First-principles data

Formula & Case & Functional & Remark & ¹¹⁵In C_Q [MHz] \\
\hline
amorphous In-Ga-Zn oxide (In:Ga:Zn = 1:2:1) & In atom (bonded to 7 O at 2.17 to 2.59 Å), defect-free, quenched sample 7 & r2SCAN with semicore states & such values missed their lab check, which had only other elements; a learned potential made the glass & 165 \\